Computed values

When an O atom (bonded to 3 In and 1 Zn at 2.09 to 2.19 Å) in non-crystalline InGaZnO4 formed by cooling at 270 kelvin per picosecond (defect-free, quenched sample 7) is calculated with r2SCAN (remark: such values missed their lab check; a learned potential made the glass), the ¹⁷O C_Q is 1.20 MHz and the EFG asymmetry parameter η is 0.35.